sillimanite (Al₂SiO₅), Al-site Co, site at 0 0 0, multiplicity 4, Wyckoff letter a
functional: r²SCAN with HSE06 band edges
E_ZPL (electron capture, initial charge +1): 5.83 eV
E_rel (e⁻ capture at q = +1): 0.83 eV
average phonon energy for electron capture in charge state +1: 96 meV
lower bound to the Huang-Rhys S factor for electron capture at a centre in charge state +1: 8.6
classical CC-diagram barrier to nonradiative electron trapping by a defect of charge +1: 7.51 eV
Eem (radiative e⁻ capture, initial charge +1): 5.00 eV

wurtzite ZnSe (P6₃mc, hexagonal), vacancy-mediated Zn self-diffusion, ion charge: 2, path: the easiest
functional: HSE06 on a learned potential's paths
diffusion barrier: 1.25 eV